According to DFT-r2SCAN, Ni5Si3 (P63/mcm) has a lattice constant a of 6.635 angstrom and a c-axis length of 4.665 angstrom. At the DFT-r2SCAN level, Ca3Al2O6 (I4/mmm) shows a lattice constant a of 3.655 angstrom and a c-axis length of 18.89 angstrom. At the DFT-r2SCAN level, NiF2 (Cmmm) shows a lattice constant a of 6.568 angstrom, a lattice constant b of 6.569 angstrom and a c-axis length of 3.062 angstrom. At the DFT-PBEsol level, a thin film exposing the (110) face of CaLa (approx. thickness: 10 Å, orientation: {100} (parent cubic basis)) shows a lattice constant a of 5.254 angstrom, a lattice constant b of 10.83 angstrom, an average nearest-neighbour interatomic distance of 3.570 angstrom and a z_max − z_min of the atomic positions of 8.075 angstrom.